mBEEF gives NaSe (sodium selenide) (space group Immm) a DOS within ~0.2 eV of E$_{F}$ of 0.309 states/eV per atom and an avg. Fermi velocity v$_{F}$ of 6.418 10⁵ m/s.

HSE06 hybrid DFT gives Au2CrO2 (space group P-3m1) (-1% biaxial strain in the (0001) plane) (remark: doubtful) a DOS within ~0.2 eV of E$_{F}$ of 0.241 states/eV per atom.

r²SCAN+D3(BJ) gives Hf$_{2}$ZrTiN$_{4}$ (hafnium zirconium titanium nitride) (space group Pmmm) a DOS within ~0.2 eV of E$_{F}$ of 0.350 states/eV per atom.

r2SCAN meta-GGA predicts that NbRu$_{3}$Co$_{2}$ intermetallic (space group P$\bar{6}$m2) has a DOS within ~0.2 eV of E$_{F}$ of 1.099 states/eV per atom, a spin polarization around the Fermi energy of 1.20 % and a largest atomic spin magnetic moment of 1.821 μB.

r2SCAN meta-GGA predicts that ordered Zr$_{0.25}$Hf$_{0.75}$C (space group Pmmm) has a DOS within ~0.2 eV of E$_{F}$ of 0.121 states/eV per atom.

rMS-RPBEl gives Sc$_{2}$IrPd intermetallic (space group P4/mmm) a DOS within ~0.2 eV of E$_{F}$ of 0.450 states/eV per atom and an avg. Fermi velocity v$_{F}$ of 5.887 10⁵ m/s.

HSE06 hybrid DFT predicts that MoNbCN (space group P21/m) (on the lattice of TiNbCN) has a DOS within ~0.2 eV of E$_{F}$ of 0.298 states/eV per atom.

r2SCAN meta-GGA predicts that LaCr$_{2}$Si$_{2}$C (space group P4/mmm) (+1% uniaxial strain along [001]) has a DOS within ~0.2 eV of E$_{F}$ of 0.574 states/eV per atom, a total energy per atom referenced to zero strain of 1.135 meV/atom and a stress along the uniaxial loading direction (positive for tension) of 2.413 GPa.

r²SCAN+rVV10 gives Sn$_{4}$HgSeTe$_{4}$ (space group R3m) a DOS within ~0.2 eV of E$_{F}$ of 0.211 states/eV per atom.

HSE06 hybrid DFT gives VPt4 (space group I4/m) a DOS within ~0.2 eV of E$_{F}$ of 0.801 states/eV per atom.

r²SCAN+D3(BJ) predicts that CaInN (calcium indium nitride) (space group P4/nmm) has a DOS within ~0.2 eV of E$_{F}$ of 0.118 states/eV per atom.

r²SCAN-L predicts that PtCuAl intermetallic (space group P$\bar{3}$m1) has a DOS within ~0.2 eV of E$_{F}$ of 0.305 states/eV per atom.

r2SCAN meta-GGA predicts that WPtCd (space group P4/nmm) has a DOS within ~0.2 eV of E$_{F}$ of 0.419 states/eV per atom, a G$_{Hill}$ of 43.06 GPa, an E$_{Hill}$ of 118.5 GPa, a C$_{11}$ of 384.2 GPa, a C$_{12}$ of 81.34 GPa and a C$_{13}$ of 86.75 GPa.

DFT (PBEsol) predicts that Ti$_{2}$Mo intermetallic (space group I4/mmm) has a DOS within ~0.2 eV of E$_{F}$ of 1.639 states/eV per atom, an avg. Fermi velocity v$_{F}$ of 2.633 10⁵ m/s, an isotropically averaged Drude plasma energy of 5.111 eV, an intraband plasma energy for polarisation parallel to the basal plane of 5.687 eV, a c-axis Drude plasma frequency of 3.698 eV and a ρ × λ (directional average) of 6.196 10⁻¹⁶ Ω m².

DFT-LDA gives Sc$_{3}$As$_{2}$S (space group Immm) (at 5 GPa) a DOS within ~0.2 eV of E$_{F}$ of 0.280 states/eV per atom.

DFT (PBEsol) predicts that Zr2TaRh (space group P4/mmm) (on the lattice of Ti2TaRh) has a DOS within ~0.2 eV of E$_{F}$ of 0.761 states/eV per atom, an avg. Fermi velocity v$_{F}$ of 4.730 10⁵ m/s, an isotropically averaged Drude plasma energy of 6.170 eV, an intraband plasma energy for polarisation parallel to the basal plane of 6.685 eV, a c-axis Drude plasma frequency of 4.983 eV and a ρ × λ (directional average) of 7.585 10⁻¹⁶ Ω m².

DFT-LDA predicts that MgPtNiAl intermetallic (space group F$\bar{4}$3m) has a DOS within ~0.2 eV of E$_{F}$ of 0.469 states/eV per atom and an avg. Fermi velocity v$_{F}$ of 6.810 10⁵ m/s.

optB86b-vdW gives TaRhCoZn intermetallic (space group I$\bar{4}$m2) (at 10 GPa) a DOS within ~0.2 eV of E$_{F}$ of 0.363 states/eV per atom and an avg. Fermi velocity v$_{F}$ of 5.288 10⁵ m/s.

r²SCAN+SOC predicts that CaAg$_{3}$Ga intermetallic (space group I4mm) has a DOS within ~0.2 eV of E$_{F}$ of 0.395 states/eV per atom.

HLE17 gives BaLaCuO4 (space group I4mm) (+3% biaxial strain in the (001) plane, other dimensions held) a DOS within ~0.2 eV of E$_{F}$ of 0.300 states/eV per atom.

DFT-LDA predicts that Mg$_{3}$La intermetallic (space group Pm$\bar{3}$m) has a DOS within ~0.2 eV of E$_{F}$ of 1.220 states/eV per atom and an avg. Fermi velocity v$_{F}$ of 3.021 10⁵ m/s.

DFT (PBEsol) predicts that Sr$_{2}$Au$_{3}$Pb intermetallic (space group R$\bar{3}$m) (on the lattice of Sr2Au3Ge) (remark: doubtful) has a DOS within ~0.2 eV of E$_{F}$ of 0.390 states/eV per atom.

DFT (PBEsol) gives BaCaNb$_{2}$O$_{6}$ (barium calcium niobium oxide) (space group Fm$\bar{3}$m) (at 7.5 GPa) a DOS within ~0.2 eV of E$_{F}$ of 0.225 states/eV per atom.

GFN1-xTB (tight binding) gives Ge$_{9}$C (space group R3m) (-0.8% uniaxial strain along [0001]) a DOS within ~0.2 eV of E$_{F}$ of 0.137 states/eV per atom, a total energy per atom referenced to zero strain of 0.558 meV/atom and a stress along the uniaxial loading direction (positive for tension) of -0.922 GPa.